formula	symmetry	case	functional	result
ordered Mg0.5Zn0.5F2	P-421m, #113	+1% (001) biaxial strain	SevenNet-0+D3(BJ) (machine-learned potential)	ΔE vs. the undeformed cell 1.071 meV atom⁻¹; mean in-plane stress σ∥ (positive = tensile) 1.465 GPa
Hg4Zn4S3Te5	P3m1, #156	[1-100] axis strained uniaxially by +2.4%	PET-MAD-S 1.6+D3(BJ) (machine-learned potential)	ΔE vs. the undeformed cell 2.234 meV atom⁻¹; uniaxial stress (tension positive) 1.035 GPa
1T-SnSSe	-	(0001) biaxial strain, ε∥ = +1%, ε⊥ = 0	PBE+D3(BJ)	ΔE vs. the undeformed cell 2.114 meV atom⁻¹; mean in-plane stress σ∥ (positive = tensile) 1.382 GPa
Hf2Si3C5	P3m1	+3% biaxial strain in the (11-20) plane	PET-OMAD-S+D3(BJ) (machine-learned potential)	ΔE vs. the undeformed cell 27.02 meV atom⁻¹; mean in-plane stress σ∥ (positive = tensile) 11.36 GPa
MnNi	Amm2, #38	[010] axis strained uniaxially by +3%	MEAM (force field)	ΔE vs. the undeformed cell 5.074 meV atom⁻¹; uniaxial stress (tension positive) 4.335 GPa
cubic KSF	Fm-3m, #225	[111] axis strained uniaxially by -1.5%	LDA	ΔE vs. the undeformed cell 0.594 meV atom⁻¹; uniaxial stress (tension positive) -0.577 GPa
ordered Mg0.5Zn0.5O	Pmc21, #26	[100] axis strained uniaxially by -2%	PBEsol	ΔE vs. the undeformed cell 1.883 meV atom⁻¹; uniaxial stress (tension positive) -2.530 GPa
ScGeSbTe4	Cmme, #67	+0.8% (001) biaxial strain	PBE	ΔE vs. the undeformed cell 0.715 meV atom⁻¹; mean in-plane stress σ∥ (positive = tensile) 0.506 GPa